HSE06 ΔSCF on r²SCAN geometries gives an O atom (neighbours Ga at 1.86 Å (which has 3 O), Zn at 2.06 Å (5 O), Zn at 2.16 Å (4 O), In at 2.19 Å (5 O); 2.7 Å from the defect) at interstitial H (charge -1; as H on metal; nearest metals Ga at 1.6 Å, Ga at 2.5 Å, In at 2.7 Å, Ga at 3.2 Å and Ga at 3.8 Å) in reduced-density amorphous InGaZnO₄ (ρ = 5.24 g cm⁻³) (remark: not checked against measurements; a learned potential made the glass; usually not the lowest form at this charge; without the cell's charged background, about 0.2 eV higher per unit of positive charge) a core-level O 1s binding-energy shift (relative to its element's mean in the defect-free film) of -0.77 eV.